Simulation summary

Q: What does PET-MAD-S 1.6+D3(BJ) (machine-learned potential) give for a 2D sheet of beta-GaSe (1 ML)?
A: The cleavage energy E_cl is 0.31 J m⁻².